When interstitial H in wurtzite ZnO [P63mc] is calculated with the study of a defect in DD-RSH-CAM (with r2SCAN's lattice and size correction), the formation energy of interstitial H⁺ at the valence-band top, from H2 gas, by DD-RSH-CAM is -1.90 eV.
When interstitial H in MgTa2N4 [Cmcm] is calculated with the study of a defect in DD-RSH-CAM (with r2SCAN's lattice and size correction), the formation energy of interstitial H⁺ at the valence-band top, from H2 gas, by DD-RSH-CAM is -0.68 eV.
When a H interstitial defect (H_i) in Au3K2CsSb2 [R-3m] is calculated with the study of a defect in DD-RSH-CAM (with r2SCAN+rVV10's lattice and size correction), the formation energy of interstitial H⁺ at the valence-band top, from H2 gas, by DD-RSH-CAM is 0.85 eV.
When a H interstitial defect (H_i) in cassiterite (tin(IV) oxide) is calculated with the study of a defect in DD-RSH-CAM (with r2SCAN's lattice and size correction), the formation energy of interstitial H⁺ at the valence-band top, from H2 gas, by DD-RSH-CAM is -3.11 eV.